Calculated properties

clean (100) surface of TiN, WF6 adsorbed on a full inhibitor layer of butanethiol (bound by BuSH → C4H9S* + ½ H2; 5.6 per nm²), 1.78 nm² cell | r2SCAN+rVV10 (remark: its electronic state is in doubt; the reference layer relaxed to a lower form) | smallest separation between an F atom of the molecule and an H atom of an inhibitor: 2.42 angstrom | vertical distance of the precursor's W above the undisturbed layer's highest heavy atom: 3.0 angstrom | net Bader charge on the adsorbed molecule: -0.32 e